DFT results

## bare Cu(100), ordered monolayer of the phosphonic acid C10H6F17O3P (R-PO(OH)2 → RPO3* + H2, R = 1H,1H,2H,2H-perfluorodecyl), 2.25 molecules per nm², 1 per cell
BEEF-vdW on rev-vdW-DF2 geometries results
remark: not checked against measurements
reaction energy per molecule (from the uncoated surface and the gas, negative if favourable): -1.69 eV
work function of the uncoated surface: 4.73 eV

## gas-phase reaction GeEt → Ge + Et
r2SCAN-D4//PBE0-D3(BJ) results
bond dissociation enthalpy at 298 K: 215.2 kJ/mol

## cubic Sc2O3, In_Sc, substitutional site 8a, coordination number 6 with O ligands, mean bond length at the site 2.12 Å
HSE06 hybrid DFT results
remark: the host's gap may be too narrow
transition level above valence band (0/-2): 5.28 eV
transition level below conduction band (0/-2): 0.43 eV

## the aqueous oxidation of the Ge-Ge bond of Ge(GeH3)(OH)2-GeH3 (a cluster model of germanium) by HOCl, 3 further explicit waters, etchant at 1 mol/L, multistep oxidation
ωB97M-V/C-PCM//B3LYP-D4 results
remark: this method missed its lab check; the change with temperature is unreliable; B3LYP-D4 and ωB97M-V disagree, so the saddle may be misplaced; ωB97M-V's barriers for Ge and SiGe are far above those from measured etch rates
log10 of the Eyring rate per bond in s⁻¹ (80 °C, 1 mol/L of etchant): -4.3

## N on O's site in amorphous In-Ga-Zn oxide (In:Ga:Zn = 1:3:2), at an O site originally bonded to Ga at 1.79 Å, Zn at 1.94 Å, Zn at 2.10 Å, In at 2.41 Å
HISS results
remark: a learned potential made the glass; not checked against measurements, and a related check on crystals missed; a single hole may be bound too weakly; one site in one model; includes a lasting rearrangement of the glass
transition level below conduction band (+1/0): 1.30 eV
transition level above valence band (+1/0): 2.47 eV

## the reaction cyclo[CH2CH2CH2CH2CH2]* → cyclo[CH2CH2CH2CH2CH]* + H* on Si-terminated MnP-type RhSi(011) (axes b < a < c)
harmonic transition-state theory on RPBE//rev-vdW-DF2 results
log10 of the backward rate constant in s⁻¹ (300 °C, per site at unit coverages): 1.8
log10 of the reaction probability per collision from the gas (300 °C): -16.3

## gas-phase dissociation Si(NH2)(OMe)3⁺ → Si(NH2)(OMe)2⁺ + OCH3
ωB97M-V//ωB97X-D3(BJ) results
remark: not checked against measurements
dissociation energy at 0 K: 2.00 eV

## Ar + Tl system (two neutral atoms in free space), lowest electronic state found, relative to the separated-atom limit
scalar-relativistic ωB97M-V results
remark: not checked against measurements
interaction energy (0.7 Å apart): 695.3 eV
interaction energy (0.8 Å apart): 421.8 eV
interaction energy (0.9 Å apart): 265.2 eV